formula; symmetry; case; method; remark; result
beta-gallium oxide; -; beryllium-carbon pair (Be_Ga–C_O), lowest-energy configuration for each charge state; DD-r2SCAN; not checked against measurements; "lowest principal value of the defect elastic dipole, q = +1, Fermi energy at the valence-band maximum (expansion positive) -0.4 eV; middle of the three eigenvalues of the elastic dipole P, charge state q = +1, Fermi level pinned at the VBM, P > 0 for expansion 3.9 eV; highest principal component of the elastic dipole tensor, P_max (charge state +1, Fermi level at the valence band maximum, positive for expansion of the host) 10.6 eV"
hexagonal gallium nitride; -; indium-gallium pair (In_Ga–Gaᵢ), lowest-energy configuration for each charge state; HSE; not checked against measurements; "lowest principal value of the defect elastic dipole, q = +3, Fermi energy at the valence-band maximum (expansion positive) 21.4 eV; middle of the three eigenvalues of the elastic dipole P, charge state q = +3, Fermi level pinned at the VBM, P > 0 for expansion 29.6 eV; highest principal component of the elastic dipole tensor, P_max (charge state +3, Fermi level at the valence band maximum, positive for expansion of the host) 31.8 eV"
rhombohedral lanthanum aluminate; R3̄c, no. 167; silicon-vacancy pair (Si_Al–V_O), lowest-energy configuration for each charge state; DD-r2SCAN; "rough, as the host's stress is far from linear; the pair may not be bound; the supercell may bias an open shell's anisotropy; not checked against measurements"; "lowest principal value of the defect elastic dipole, q = +2, Fermi energy at the valence-band maximum (expansion positive) -6.8 eV; middle of the three eigenvalues of the elastic dipole P, charge state q = +2, Fermi level pinned at the VBM, P > 0 for expansion -3.5 eV; highest principal component of the elastic dipole tensor, P_max (charge state +2, Fermi level at the valence band maximum, positive for expansion of the host) -2.6 eV"
fluorite-type cobalt disilicide; -; substitutional yttrium impurity at the cobalt site (Y_Co); GGA-PBEsol; not checked against measurements; "lowest principal value of the force dipole tensor (positive when it dilates the crystal) 22.0 eV; second-largest principal component of the elastic dipole tensor (positive if the defect expands the lattice) 27.1 eV; P1 (elastic dipole principal values ordered P1 ≥ P2 ≥ P3, positive for dilatation of the crystal) 27.8 eV"
4H-silicon carbide; P6₃mc, no. 186; sulfur-oxygen pair (S_C–Oᵢ), lowest-energy configuration for each charge state; DD-r2SCAN; not checked against measurements; "P_min (q = 0), lowest principal value of the elastic dipole tensor Pij (P > 0 for expansion) 24.3 eV; intermediate principal elastic dipole component, charge 0 (sign convention: positive = expansive) 25.6 eV; maximum eigenvalue of the elastic dipole tensor Pij for q = 0 (positive = expansive) 29.1 eV"
alpha-Al2O3; R-3c; C on Al's site next to Y on Al's site, in its lowest form at each charge; r²SCAN; "the supercell may bias an open shell's anisotropy; not checked against measurements"; "P_min (q = 0), lowest principal value of the elastic dipole tensor Pij (P > 0 for expansion) 14.0 eV; intermediate principal elastic dipole component, charge 0 (sign convention: positive = expansive) 21.3 eV; maximum eigenvalue of the elastic dipole tensor Pij for q = 0 (positive = expansive) 29.5 eV"
α-quartz SiO2; P3221; Zr on Si's site next to a vacancy of Si, in its lowest form at each charge; r²SCAN; "the supercell may bias an open shell's anisotropy; depends on the cell's size; not checked against measurements"; "lowest principal value of the defect elastic dipole, q = -1, Fermi energy at the valence-band maximum (expansion positive) -7.9 eV; middle of the three eigenvalues of the elastic dipole P, charge state q = -1, Fermi level pinned at the VBM, P > 0 for expansion 5.0 eV; highest principal component of the elastic dipole tensor, P_max (charge state -1, Fermi level at the valence band maximum, positive for expansion of the host) 10.7 eV"
HfSiO₄ (hafnium silicate); I4₁/amd, no. 141; nitrogen-nitrogen pair (N_O–N_O), lowest-energy configuration for each charge state; HSE; "the pair may not be bound; not checked against measurements"; "lowest principal value of the defect elastic dipole, q = -2, Fermi energy at the valence-band maximum (expansion positive) 8.1 eV; middle of the three eigenvalues of the elastic dipole P, charge state q = -2, Fermi level pinned at the VBM, P > 0 for expansion 9.3 eV; highest principal component of the elastic dipole tensor, P_max (charge state -2, Fermi level at the valence band maximum, positive for expansion of the host) 15.6 eV"